DFT results

Task: estimate the VASP (PBEsol) result for SnSe:N (N_N = 10^16 cm⁻³, T_growth = 500 °C, anion share = 0).
Answer: log10 of the holes per cm³ 17.41

Task: estimate the DFT code (r2SCAN) result for MoSe2:Nb (N_Nb = 10^16.77 cm⁻³, T_growth = 440 °C, anion share = 0).
Answer: log10 of the holes per cm³ 16.71, acceptor level 0.0840 eV, log10 of the solubility per cm³ 19.72 and supersaturation -0.758 eV

Task: estimate the HSE06 defect energies with mass action result for WS2:Ta (N_Ta = 10^20.55 cm⁻³, T_growth = 1100 °C, anion share = 0.3).
Answer: log10 of the holes per cm³ 20.55 and supersaturation -0.146 eV

Q: What does VASP (PBEsol) give for boron-doped diamond (C) with [B] = 10^19.7 cm⁻³ grown at 1700 °C?
A: The log10 of the holes per cm³ is 18.77, the log10 of the solubility per cm³ is 20.32 and the supersaturation is -0.574 eV.